Simulation summary

non-polar orthorhombic HfO2 (space group Pbcn) doped with 12.5 cat.% Al and charge-balanced by oxygen vacancies on 3.12% of oxygen sites, 0% biaxial strain relative to the polar phase's (001) plane, lowest-energy orientation for this phase, one Hf28Al4O62 SQS cell / r²SCAN (remark: not checked against measurements) / shortest axis of the pseudocubic unit cell: 4.982 Å / pseudocubic lattice parameter b_pc, with a_pc ≤ b_pc ≤ c_pc: 5.278 Å / longest edge of the pseudocubic cell: 5.558 Å
In-Ga-Zn oxide (amorphous, 1:1:2 metal atomic ratio), H atom (of a hydroxyl; nearest O at 0.985 and 1.80 Å; its O has Zn at 1.94 Å (which has 4 O), Zn at 2.07 Å (4 O), In at 2.30 Å (6 O)) at an O vacancy holding two H (charge +2; as one H on metal and a hydroxyl; the missing O was bonded to 2 In and 2 Zn; nearest metals Zn at 1.9 Å, In at 2.2 Å, In at 2.5 Å, Zn at 2.6 Å and Ga at 3.3 Å) / HSE06 on r2SCAN geometries (remark: such values missed their lab check, which had only other elements; a learned potential made the glass) / NQCC C_Q for ²H: 0.237 MHz / quadrupole asymmetry parameter η: 0.05
C-type Y2O3, Al replacing Y (Al_Y), charge +2, spin 1, on the Y site with 6 O at a mean 2.28 Å, about C2 symmetry, nucleus: Y with 6 O at 2.24 to 2.37 Å, 4.96 Å from the atom with the most spin, mean of 2 alike / PBEsol on HSE06 geometries (remark: the isotropic part lacks core polarization) / isotropic part of the ⁸⁹Y hyperfine tensor: 0.52 MHz / anisotropic ⁸⁹Y hyperfine parameter b (A∥ = a + 2b): -0.60 MHz
[TiOF3(OH)]²⁻(aq) + H⁺(aq) + e⁻ ⇌ [TiF3(OH)2]²⁻(aq) / r2SCAN-D4/SMD//B3LYP-D4 with no outer waters (remark: the same calculation in ωB97M-V/SMD missed its lab check; the method's mean absolute error on like measurements is 0.26 V) / standard redox potential (vs. SHE): -1.28 V
CHCH(CH)O(ads) on Rh(100) / RPBE//rev-vdW-DF2 (remark: the same calculation in rev-vdW-DF2 missed its lab check) / formation energy referenced to gas-phase CH4, H2O and H2: 5.21 eV
amorphous Ga-Zn-O with Ga:Zn = 1:2, Ga atom (bonded to 4 O; 2.92 Å from the defect) at interstitial H (charge +1; as a hydroxyl; nearest metals Zn at 2.4 Å, Ga at 2.4 Å, Zn at 2.5 Å, Zn at 2.7 Å and Ga at 2.9 Å) / r²SCAN (remark: such values missed their lab check; a learned potential made the glass) / nuclear quadrupole coupling constant C_Q of ⁷¹Ga: -12.7 MHz / quadrupole asymmetry parameter η: 0.68
TiB2 (space group No. 191), Ga diffusion via vacancies, Ti-site substitutional–vacancy pair, vacancy also on the Ti site / r²SCAN (remark: not checked against measurements; may not be converged with the cell's size) / vacancy–solute binding energy, positive for attraction: 0.19 eV
Sn replacing Si at the coincidence-lattice interface between Si-terminated CoSi2(111) and β-Si3N4(0001), energetically preferred site, 0.49 nm² of interface per solute atom, 4:1 surface cells matched at 0°, mismatch strain of -1.2% and -1.2% taken up by Si3N4 / r²SCAN (remark: an idealized interface, with no sites tried inside the Si3N4) / nearest N neighbour distance from the Sn solute: 2.04 Å / nearest Co neighbour distance from the Sn solute: 2.41 Å / nearest Si neighbour distance from the Sn solute: 2.61 Å / net atomic charge of the Sn solute (Bader): 0.91 e / volume of the Voronoi polyhedron around the Sn solute: 15.8 Å3
OH-terminated α-cristobalite SiO2(101) with 4.9 OH nm⁻² as single silanols, reaction O-Si(OEt)3* + NH2 → O-Si(OEt)2(OCHMe)* + NH3 (hydrogen abstraction by a radical; following O-H* + Si(OEt)4 → O-Si(OEt)3* + EtOH; the grafted Si is bonded to one O of the surface), A_cell = 1.63 nm² / HSE06-D3(BJ)//r2SCAN+rVV10 with a CCSD(T) cluster correction (remark: not checked against measurements; depends by tenths of an eV on whether the radical is hydrogen-bonded; depends on whether the radical takes a hydrogen bond) / energy barrier relative to the adsorbed reactants: 0.49 eV / energy of the transition state with respect to the infinitely separated reactants: 0.35 eV / backward activation energy from the adsorbed product complex: 0.97 eV / effective barrier with desorption included (largest climb from any state to a later one along the reaction path): 0.49 eV
hydroxylated monoclinic HfO2(-111) surface (2.3 terminal OH/nm², 2.3 bridging OH/nm²), C atom (bonded to 3 H and N; one of 6 alike) of intact adsorbed Al(NMe2)3, coverage = 0.76/nm2 / r2SCAN ΔSCF on r2SCAN+rVV10 geometries (remark: not checked against measurements) / C 1s core-level shift vs. C bonded to 3 H and N in gaseous tris(dimethylamido)aluminum: -1.35 eV / initial-state part of the C 1s shift (relative to C bonded to 3 H and N in gaseous Al(NMe2)3): -0.04 eV / final-state (screening) part of the C 1s shift (relative to C bonded to 3 H and N in gaseous Al(NMe2)3): -1.31 eV
amorphous In-Ga-Zn oxide (In:Ga:Zn = 5:1:3), O atom (bonded to 2 In and 1 Ga; 3.24 Å from the defect) at an O vacancy with one H 3.0 Å away (charge -1; as H on metal; the missing O was bonded to 1 Ga and 2 Zn; the metals nearest to the vacant site are Ga at 1.6 Å, Zn at 1.7 Å, Zn at 2.0 Å, Zn at 3.0 Å and Zn at 3.2 Å) / r²SCAN (remark: not checked against measurements; a learned potential made the glass; it may ionize in a larger cell; metals trap two of the electrons, and in HSE06 such forms are almost never as stable as charge +1; without the cell's charged background, about 0.2 eV higher per unit of positive charge; with the core hole its sign may differ) / O 1s binding energy shift without final-state effects, relative to the O average in the defect-free film: -0.14 eV / initial-state oxygen 1s core-electron binding energy minus that of the same atom without the defect: -0.29 eV
orthorhombic Hf0.5Zr0.5O2(100) on amorphous SiO2, Si atom (bonded to 3 O at 1.63 Å and 1 Si at 2.39 Å; 1.4 Å from the defect's centre; 3.3 Å into the amorphous SiO2 from the interface) at an O vacancy (charge 0; 3.0 Å into the amorphous SiO2 from the interface) in a stack / HSE06 (remark: one small model of the interface; the alloy is an ordered stand-in) / Si IAO charge (ground state): 1.34 e
F-covered Cu(100) at a coverage of 3.9 F atoms/nm², starting from the clean surface, 1.01 nm² slab cell / r2SCAN+rVV10 (remark: from a provisional projection) / mean F-Cu ICOHP for added F bonded to 2 Cu: -1.55 eV / mean F-Cu bond order (ICOBI) for added F bonded to 2 Cu: 0.16
interstitial hydrogen in amorphous indium gallium zinc oxide (In:Ga:Zn = 3:1:2), structure 3, 168 atoms per cell / HSE06 (relaxed in HSE06) + transition-state theory with r2SCAN prefactors (remark: a learned potential made the glass; the activation energy is too high, to judge by measurements; corrected for the glass's own relaxation) / log10 D (cm²/s) at 100 °C, q = +1: -18.1 / log10 D (cm²/s) at 200 °C, q = +1: -14.5 / log10 D (cm²/s) at 300 °C, q = +1: -12.2 / log10 D (cm²/s) at 400 °C, q = +1: -10.6
In-Ga-Zn oxide (amorphous, 2:3:1 metal atomic ratio), O atom (bonded to 2 In, 1 Ga and 1 Zn; 2.88 Å from the defect) at an O vacancy (charge 0; the missing O was bonded to 1 In and 2 Ga; nearest metals Ga at 1.6 Å, In at 1.7 Å, Ga at 2.2 Å, Zn at 2.9 Å and In at 3.1 Å) / r²SCAN (remark: such values missed their lab check; a learned potential made the glass; the sign means little, as η is near 1) / C_Q (e²qQ/h) of ¹⁷O: 2.15 MHz / quadrupole asymmetry parameter η: 0.96
Hf(cyclo[CCHCHCHCH])(N(CH3)2)3 adsorbed on Hf/N-terminated HfN(100) / optB88-vdW//rev-vdW-DF2 (remark: the same calculation in rev-vdW-DF2 missed its lab check; an adsorbate's ring lies on the surface, and has nearly left its metal) / formation energy relative to Hf(s), CH4(g), NH3(g) and H2(g): 5.16 eV
AlN, Ga replacing Al paired with a N vacancy (Ga_Al–V_N), charge -2, spin 1/2, about Cs symmetry, nucleus: Al with 3 N at 1.94 to 1.96 Å, 2.71 Å from the atom with the most spin, mean of 2 alike / HSE06 (remark: the isotropic part lacks core polarization) / smallest-magnitude principal value of the ²⁷Al hyperfine tensor: 311 MHz / intermediate-magnitude principal value of the ²⁷Al hyperfine tensor: 325 MHz / ²⁷Al principal hyperfine constant A_ii (largest in magnitude): 377 MHz
interstitial Co in amorphous ZrSiO4, average of the lowest-energy sites of the cells / PBEsol on r2SCAN geometries (remark: not checked against measurements; a learned potential made the glass) / E(+2/+3) - E_VBM: 0.40 eV / E(+1/+2) - E_VBM: 2.13 eV
In-Ga-Zn oxide (amorphous, 2:1:3 metal atomic ratio), O atom (neighbours Zn at 1.98 Å (which has 4 O), Zn at 1.98 Å (4 O), Zn at 2.09 Å (4 O), In at 2.10 Å (5 O); 2.54 Å from the defect) at an O vacancy (charge +2; the missing O was bonded to 1 In, 1 Ga and 2 Zn; nearest metals Zn at 2.1 Å, Zn at 2.3 Å, In at 2.4 Å, Ga at 2.4 Å and Zn at 3.3 Å) / r2SCAN with a full core hole (remark: such values missed their lab check; a learned potential made the glass) / O K-edge onset energy relative to that of the same atom in the defect-free cell: -0.23 eV / O K-edge XAS spectral centroid relative to that of the same atom in the absence of the defect: 0.06 eV
gaseous Cu(acac)(NMe3), name: (acetylacetonato)(trimethylamine)copper / ωB97M-V//ωB97X-D3(BJ) / Cu 3d weight in the hole orbital created by vertical ionization: 57 % / O 2p weight in the hole orbital created by vertical ionization: 24 % / Cu 4s weight in the hole orbital created by vertical ionization: 7 % / rms radius of the orbital vacated by ionization without geometry relaxation: 1.6 Å
amorphous Si3N4 with 4.3 NH2 and 4.3 NH per nm², band of the antisymmetric Si-N stretch of N bonded to Hf and three Si (the higher in wavenumber of 2 such; 2 modes per cell) at the reacting site after the step N-H* + HfCl4 → N-HfCl3* + HCl, 1.2 nm² cell / r2SCAN+rVV10 (remark: such values missed their lab check in r2SCAN+rVV10; one small patch, and a learned potential made the glass; the product may have lower forms) / lower end of the band's harmonic frequency range: 857 1/cm / upper end of the band's harmonic frequency range: 878 1/cm
bare Pt(111), ordered monolayer of the thiol C10H5F17S (R-SH → RS* + ½ H2, R = 1H,1H,2H,2H-perfluorodecyl), 2.5 molecules per nm², 1 per cell / rev-vdW-DF2 (remark: not checked against measurements) / monolayer formation energy per molecule from the uncoated substrate and the vapor (negative values favorable): -2.34 eV / monolayer formation energy per unit area from the uncoated surface and the gas (negative if favourable): -5.8 eV/nm² / work function of the bare surface: 5.99 eV
bare, unpassivated NiSi(010) (space group No. 62, Pnma setting, b shortest), N atom (bonded to 2 C and Hf, and to Si of the surface; one of 2 alike) of intact adsorbed Hf(NMe2)4, coverage = 0.44/nm2 / RPBE ΔSCF on r2SCAN+rVV10 geometries (remark: its lab check passed, but had no case like this; the thin slab distorts; the surface is metastable, as it has a lower form; partly dissociated, with a bond stretched by over 18%) / binding energy of the N 1s photoemission line (zero at the Fermi level, calibrated using one measured line): 399.05 eV
O vacancy near the interface between amorphous SiO2 and monolayer MoS2, SiO2 on top, site in the amorphous SiO2 film, 5.1 Å off interface 1, CN = 2 (Si) / HSE06+D3(BJ) (remark: one site in one model; a metastable level; not converged with the cell's size; this method missed its lab check) / Fermi level at the +2/+1 charge-state crossover, relative to the monolayer MoS2 VBM: 0.86 eV / (+2/+1) charge transition level relative to the monolayer MoS2 CBM, measured downward: 1.26 eV / +2/+1 CTL referenced to the VBM of amorphous SiO2: 3.59 eV / CTL (+2/+1) depth below the a-SiO2 CBM: 3.89 eV